Formula; Space group; System; Theory; Work function [eV]
(11-20)-oriented SrSn₂Ge₂ surface; P-3m1; 9.6 Å thick layer; DFT-PBEsol; 3.8
(10-11)-oriented Pd₃Sn₄ surface; R-3m; 3.7 Å thick layer; DFT-PBEsol; 4.3
Ta4W4Mo3; C2/m; (110) surface, 8.9 Å film; DFT (LDA); 4.4
(11-20)-oriented Ni₃InBi surface; P-6m2; 4.3 Å thick layer; DFT (LDA); 4.3